Calculations on In2Al3GaP4Sb2 (Cm) with PET-OMat-S (machine-learned potential) yield a longitudinal speed of sound in a polycrystal of 4.920 km/s, a transverse speed of sound in a polycrystal of 2.746 km/s and an elastic Debye temperature of 309.2 K.

With MS-PBEl, we obtain for Ta5Nb3 (P4/mmm) (remark: doubtful: it includes the strain energy of another functional's geometry) an energy of formation of 0.00 eV/atom.

With HISS+SOC, we obtain for Be2Si2P3Sb (C2) a calculated smallest direct gap of 1.675 eV and a hole mass (harmonic mean over directions) of 0.276 m_e.

Calculations on NbPd6Sn (P4/mmm) with rMS-RPBEl yield a calculated band gap of 0.00 eV.